Simulation summary

Task: estimate the ωB97M-V//ωB97X-D3(BJ) result for the gas-phase dissociation Si(allyl)H3 → SiH3 + allyl (remark: not checked against measurements).
Answer: bond dissociation energy at 0 K 3.10 eV

Task: estimate the CCSD(T)//ωB97X-D3(BJ) result for cleavage of the Si(NH<sub>2</sub>)<sub>3</sub>–Cl bond in gas-phase SiCl(NH<sub>2</sub>)<sub>3</sub> (remark: not checked against measurements).
Answer: bond dissociation energy at 0 K 5.12 eV

Task: estimate the PBE0-D3(BJ)//ωB97X-D3(BJ) result for the dissociation of gaseous Ta(NH<sub>2</sub>)<sub>5</sub> into Ta(NH<sub>2</sub>)<sub>4</sub> and NH<sub>2</sub> (remark: not checked against measurements).
Answer: bond dissociation energy at 0 K 3.46 eV

Task: estimate the PBE0-D3(BJ)//ωB97X-D3(BJ) result for the dissociation of gaseous Rh(C<sub>2</sub>H<sub>4</sub>)(CO) into Rh(CO) and C<sub>2</sub>H<sub>4</sub> (remark: not checked against measurements).
Answer: bond dissociation energy at 0 K 1.47 eV

Task: estimate the r2SCAN-D4//ωB97X-D3(BJ) result for cleavage of the Fe(CO)–F bond in gas-phase FeF(CO) (remark: not checked against measurements; a ground state's spin is unsure).
Answer: bond dissociation energy at 0 K 5.75 eV

Task: estimate the CCSD(T)//ωB97X-D3(BJ) result for the gas-phase dissociation Al(SiMe3)Cl2 → AlCl2 + SiMe3 (remark: not checked against measurements).
Answer: bond dissociation energy at 0 K 3.13 eV

Task: estimate the ωB97M-V//ωB97X-D3(BJ) result for the gas-phase dissociation SeF2 → SeF + F (remark: not checked against measurements).
Answer: bond dissociation energy at 0 K 3.54 eV

Task: estimate the CCSD(T)//ωB97X-D3(BJ) result for the gas-phase dissociation SiH(NHMe) → Si(NHMe) + H (remark: not checked against measurements).
Answer: bond dissociation energy at 0 K 3.22 eV

Q: What does PBE0-D3(BJ)//ωB97X-D3(BJ) give for the gas-phase dissociation N2 → N + N (parent molecule: nitrogen) (remark: not checked against measurements)?
A: The bond dissociation energy at 0 K is 9.61 eV.

Q: What does ωB97M-V//ωB97X-D3(BJ) give for the gas-phase dissociation Si(CH2SiMe3)(OMe)3 → Si(CH2SiMe3)(OMe)2 + OCH3 (remark: not checked against measurements)?
A: The bond dissociation energy at 0 K is 5.26 eV.

Task: estimate the ωB97M-V//ωB97X-D3(BJ) result for the gas-phase dissociation SiMe3(NiPr2) → SiMe2(NiPr2) + CH3 (remark: not checked against measurements).
Answer: bond dissociation energy at 0 K 3.94 eV

Task: estimate the PBE0-D3(BJ)//ωB97X-D3(BJ) result for the gas-phase dissociation SiMe3(SMe) → SiMe3 + SMe (remark: not checked against measurements).
Answer: bond dissociation energy at 0 K 3.73 eV

Task: estimate the CCSD(T)//ωB97X-D3(BJ) result for the gas-phase dissociation OsBr → Os + Br (remark: not checked against measurements; includes a large, rough spin-orbit shift).
Answer: bond dissociation energy at 0 K 2.84 eV

Task: estimate the r2SCAN-D4//ωB97X-D3(BJ) result for the gas-phase dissociation PhPO3H2 → Ph + PO(OH)2 (parent molecule: phenylphosphonic acid) (remark: not checked against measurements).
Answer: bond dissociation energy at 0 K 3.98 eV

Q: What does r2SCAN-D4//ωB97X-D3(BJ) give for the gas-phase dissociation C4F10 → CF3CFCF2CF3 + F (parent molecule: decafluorobutane) (remark: not checked against measurements)?
A: The bond dissociation energy at 0 K is 4.74 eV.

Task: estimate the ωB97M-V//ωB97X-D3(BJ) result for the gas-phase dissociation AlCl(OH2) → AlCl + H2O (remark: not checked against measurements).
Answer: bond dissociation energy at 0 K 0.31 eV